DFT results

When interstitial O at the asymmetric 53-degree grain boundary (12 -10 -2 3)/(-4 -6 10 13) in hcp Ru (ML-potential energy ranking 2 of 161 (1 = lowest energy), solute loading 0.77 atoms per nm²) is calculated with RPBE (remark: not checked against measurements), the segregation energy E$_{seg}$, referenced to the lowest-energy site in bulk Ru (negative means segregation is favorable) is -2.37 eV.